First-principles data

When GeS2 (space group P4_2/nmc, no. 137) is calculated with r2SCAN+rVV10 and r2SCAN, the frequency of the most intense Raman mode is 356 cm⁻¹, the percentage contribution of the strongest mode to the total integrated Raman intensity is 68, the differential Raman cross section per unit volume of the strongest line is 3300 ×10⁻⁹ per cm per sr, the sum of the scattering efficiencies of all Raman lines is 4900 ×10⁻⁹ per cm per sr and the average electronic permittivity εel is 5.63. We ran DFT-r2SCAN on AlGaO3 (space group Pna2_1, no. 33) and found that its frequency of the most intense Raman mode is 715 cm⁻¹, its percentage contribution of the strongest mode to the total integrated Raman intensity is 10, its differential Raman cross section per unit volume of the strongest line is 9.4 ×10⁻⁹ per cm per sr, its sum of the scattering efficiencies of all Raman lines is 93 ×10⁻⁹ per cm per sr and its average electronic permittivity εel is 3.43. When CuCdAlS3 (space group Cm) is calculated with DFT-r2SCAN, the frequency of the most intense Raman mode is 262 cm⁻¹, the percentage contribution of the strongest mode to the total integrated Raman intensity is 39, the differential Raman cross section per unit volume of the strongest line is 1300 ×10⁻⁹ per cm per sr, the sum of the scattering efficiencies of all Raman lines is 3300 ×10⁻⁹ per cm per sr and the average electronic permittivity εel is 6.07. We ran DFT-r2SCAN on ClNZn2 (space group Pna2_1, no. 33) and found that its frequency of the most intense Raman mode is 118 cm⁻¹, its percentage contribution of the strongest mode to the total integrated Raman intensity is 24, its differential Raman cross section per unit volume of the strongest line is 150 ×10⁻⁹ per cm per sr, its sum of the scattering efficiencies of all Raman lines is 630 ×10⁻⁹ per cm per sr and its average electronic permittivity εel is 4.34. We ran DFT-r2SCAN on Al2SnO5 (space group Cmcm) and found that its frequency of the most intense Raman mode is 880 cm⁻¹, its percentage contribution of the strongest mode to the total integrated Raman intensity is 28, its differential Raman cross section per unit volume of the strongest line is 61 ×10⁻⁹ per cm per sr, its sum of the scattering efficiencies of all Raman lines is 220 ×10⁻⁹ per cm per sr and its average electronic permittivity εel is 3.25. When O4PdS (space group C2/c, no. 15) is calculated with DFT-r2SCAN, the frequency of the most intense Raman mode is 354 cm⁻¹, the percentage contribution of the strongest mode to the total integrated Raman intensity is 32, the differential Raman cross section per unit volume of the strongest line is 1800 ×10⁻⁹ per cm per sr, the sum of the scattering efficiencies of all Raman lines is 5500 ×10⁻⁹ per cm per sr and the average electronic permittivity εel is 3.86. We ran DFT-r2SCAN on MoSBr (space group F-43m) and found that its frequency of the most intense Raman mode is 446 cm⁻¹, its percentage contribution of the strongest mode to the total integrated Raman intensity is 35, its differential Raman cross section per unit volume of the strongest line is 2400 ×10⁻⁹ per cm per sr, its sum of the scattering efficiencies of all Raman lines is 7000 ×10⁻⁹ per cm per sr and its average electronic permittivity εel is 7.53. We ran r2SCAN+rVV10 and r2SCAN on La5InSe8 (space group I-4) and found that its frequency of the most intense Raman mode is 120 cm⁻¹, its percentage contribution of the strongest mode to the total integrated Raman intensity is 19, its differential Raman cross section per unit volume of the strongest line is 1900 ×10⁻⁹ per cm per sr, its sum of the scattering efficiencies of all Raman lines is 9800 ×10⁻⁹ per cm per sr and its average electronic permittivity εel is 9.42. When beta-AlNaO2 is calculated with DFT-r2SCAN, the frequency of the most intense Raman mode is 435 cm⁻¹, the percentage contribution of the strongest mode to the total integrated Raman intensity is 38, the differential Raman cross section per unit volume of the strongest line is 14 ×10⁻⁹ per cm per sr, the sum of the scattering efficiencies of all Raman lines is 36 ×10⁻⁹ per cm per sr and the average electronic permittivity εel is 2.49. When tetradymite-type Bi2Se2Te is calculated with r2SCAN+rVV10 and r2SCAN, the frequency of the most intense Raman mode is 135 cm⁻¹, the percentage contribution of the strongest mode to the total integrated Raman intensity is 39, the differential Raman cross section per unit volume of the strongest line is 110000 ×10⁻⁹ per cm per sr, the sum of the scattering efficiencies of all Raman lines is 280000 ×10⁻⁹ per cm per sr and the average electronic permittivity εel is 18.77. We ran DFT-r2SCAN on CGeLa2O7 (space group P-1, no. 2) and found that its frequency of the most intense Raman mode is 304 cm⁻¹, its percentage contribution of the strongest mode to the total integrated Raman intensity is 8, its differential Raman cross section per unit volume of the strongest line is 40 ×10⁻⁹ per cm per sr, its sum of the scattering efficiencies of all Raman lines is 480 ×10⁻⁹ per cm per sr and its average electronic permittivity εel is 3.57. We ran DFT-r2SCAN on SrTiTeO6 (space group P312) and found that its frequency of the most intense Raman mode is 696 cm⁻¹, its percentage contribution of the strongest mode to the total integrated Raman intensity is 46, its differential Raman cross section per unit volume of the strongest line is 350 ×10⁻⁹ per cm per sr, its sum of the scattering efficiencies of all Raman lines is 760 ×10⁻⁹ per cm per sr and its average electronic permittivity εel is 3.74.